DFT results

formula, symmetry, method, heat of formation [eV atom⁻¹]
Sr3Y4O9, R3, DFT (PBEsol), -3.33
Sc2InS, R3m, DFT (PBEsol), -1.22